DFT results

formula  method  remark  bond dissociation energy D_0 [eV]
dissociation of WO2F2 into WO2F and F in the gas phase  ωB97M-V//ωB97X-D3(BJ)  not checked against measurements  6.02
dissociation of IrBr(CO)3 into Ir(CO)3 and Br in the gas phase  ωB97M-V//ωB97X-D3(BJ)  not checked against measurements  3.49
B + CF3 dissociation channel of the isolated B(CF3) molecule  ωB97M-V//ωB97X-D3(BJ)  not checked against measurements  3.46
gas-phase dissociation Zn(SiMe3) → Zn + SiMe3  ωB97M-V//ωB97X-D3(BJ)  not checked against measurements  0.60